Computed values

DFT (PBEsol) predicts that AgAu3Al2 (Amm2) (remark: doubtful: the cell and its end members may not have kept one structure) has an energy of mixing from Au2Al and Ag2Al in the I4/mmm structure of -17.99 meV/atom.